compound; symmetry; theory; result
Cs6RaCl8; Fm-3m, #225; r2SCAN+rVV10; "DOS effective mass m_d* of the conduction band 0.45 m_0; CB effective density of states at room temperature 7.5e+18 cm⁻³; energy separation to the next conduction band 0.49 eV; hole effective mass 2.7 m_0; m_dh* 14 m_0; effective density of states in the valence band at room temperature 1.3e+21 cm⁻³"
Ca2FeAl2Si4BO16; P-1, #2; r2SCAN+U; "DOS effective mass m_d* of the conduction band 19 m_0; CB effective density of states at room temperature 2.1e+21 cm⁻³; energy offset of the next same-spin conduction band 0.00 eV; exchange splitting between the conduction band minima of the two spin channels 3.11 eV; m_dh* 15 m_0; effective density of states in the valence band at room temperature 1.4e+21 cm⁻³"
AgTa2F11; Ibam; r2SCAN; "DOS effective mass m_d* of the conduction band 7.0 m_0; CB effective density of states at room temperature 4.6e+20 cm⁻³; energy separation to the next conduction band 0.00 eV; hole effective mass 26 m_0; m_dh* 15 m_0; effective density of states in the valence band at room temperature 1.5e+21 cm⁻³"
RbLiNbF6; P-31c; r2SCAN; "DOS effective mass m_d* of the conduction band 23 m_0; CB effective density of states at room temperature 2.8e+21 cm⁻³; energy offset of the next same-spin conduction band 0.00 eV; exchange splitting between the conduction band minima of the two spin channels 0.45 eV; m_dh* 28 m_0; effective density of states in the valence band at room temperature 3.8e+21 cm⁻³"
C24H20Br2O6; P-1, #2; r2SCAN+rVV10; "DOS effective mass m_d* of the conduction band 6.0 m_0; CB effective density of states at room temperature 3.7e+20 cm⁻³; energy separation to the next conduction band 0.00 eV; hole effective mass 9.5 m_0; m_dh* 8.8 m_0; effective density of states in the valence band at room temperature 6.5e+20 cm⁻³"
LaMnGaO5; Pbam; r2SCAN+U; "DOS effective mass m_d* of the conduction band 4.5 m_0; CB effective density of states at room temperature 2.4e+20 cm⁻³; energy offset of the next same-spin conduction band 0.00 eV; hole effective mass 3.0 m_0; m_dh* 4.7 m_0; effective density of states in the valence band at room temperature 2.6e+20 cm⁻³"
Ag3BiS3; R3c; r2SCAN; "DOS effective mass m_d* of the conduction band 1.3 m_0; CB effective density of states at room temperature 3.5e+19 cm⁻³; energy separation to the next conduction band 0.31 eV; hole effective mass 0.52 m_0; m_dh* 0.52 m_0; effective density of states in the valence band at room temperature 9.5e+18 cm⁻³"
CsIrNbO6; Imma; r2SCAN; "DOS effective mass m_d* of the conduction band 2.2 m_0; CB effective density of states at room temperature 8.2e+19 cm⁻³; energy offset of the next same-spin conduction band 0.33 eV; hole effective mass 6.0 m_0; m_dh* 5.9 m_0; effective density of states in the valence band at room temperature 3.6e+20 cm⁻³"